DFT results

formula, system, method, remark, ⁷¹Ga quadrupolar coupling constant C_Q [MHz], quadrupolar asymmetry parameter ηQ
InGaZnO4 with an amorphous structure, "Ga atom (bonded to 4 O; 3.84 Å from the defect) at an O vacancy holding one H (charge -1; as H on metal; the missing O was bonded to 3 In and 1 Zn; nearest metals Zn at 1.6 Å, In at 2.0 Å, In at 2.3 Å, In at 2.5 Å and Ga at 3.6 Å)", r2SCAN, "such values missed their lab check; a learned potential made the glass; metals trap two of the electrons, and in HSE06 such forms are almost never as stable as charge +1", 17.0, 0.47